## NiPtCoFe3 (P4mm, No. 99)
EAM (force field) results
remark: doubtful: it relaxed to a cell whose proportions differ from the given one's by over 8%
VRH shear modulus G: 68.57 GPa
modulus of elasticity (Hill average): 184.0 GPa
C11: 237.0 GPa
C12: 183.1 GPa
C13: 171.8 GPa
C33: 222.3 GPa

## Ni2Cd (Pnma, No. 62)
MACE-MPA-0 (machine-learned potential) results
VRH shear modulus G: 47.13 GPa
modulus of elasticity (Hill average): 125.1 GPa
maximum phonon frequency at Γ (simulation cell): 212.5 cm-1
ν (Hill average): 0.327
aggregate compressional wave velocity VP: 4.464 km s⁻¹
speed of sound (shear waves, polycrystal): 2.264 km s⁻¹

## CaSnSb2O8 (Cmmm)
MACE-MPA-0 (machine-learned potential) results
VRH shear modulus G: 74.41 GPa
modulus of elasticity (Hill average): 190.5 GPa
ν (Hill average): 0.280
aggregate compressional wave velocity VP: 6.541 km s⁻¹
speed of sound (shear waves, polycrystal): 3.615 km s⁻¹
θD from the mean sound velocity: 511.5 K

## NbLiO3 (C2/m, No. 12)
PBEsol results
VRH shear modulus G: 39.69 GPa
modulus of elasticity (Hill average): 102.5 GPa
ν (Hill average): 0.291
aggregate compressional wave velocity VP: 5.700 km s⁻¹
speed of sound (shear waves, polycrystal): 3.094 km s⁻¹
measured: NbLiO3 (R3c): shear modulus = 68 GPa, Young's modulus = 170 GPa, Poisson's ratio = 0.25, longitudinal speed of sound = 6.57 km/s (acoustic velocity for backward Brillouin scattering), transverse speed of sound = 3.57 km/s